Computed values

With rVV10, we obtain for AlPSe3 (space group R3) a bulk modulus of 31 GPa. With rev-vdW-DF2, we obtain for YZnPS (space group R-3m) a bulk modulus of 48 GPa. With r2SCAN, we obtain for Ta5Pd (space group P-1) a bulk modulus of 211 GPa. Calculations on Ba2Sr3Ca (space group Amm2) with HISS yield a bulk modulus of 10 GPa. Calculations on Ni7PdAu6Al2 (space group C2) with EAM (force field) yield a bulk modulus of 127 GPa. Calculations on Hg4Sr3ZnO8 (space group R-3m) with PBEsol yield a bulk modulus of 70 GPa. With r2SCAN, we obtain for Hf5ZrS3 (space group R3) a bulk modulus of 137 GPa. With HSE06, we obtain for PbCd3Se4 (space group Cm) a bulk modulus of 27 GPa.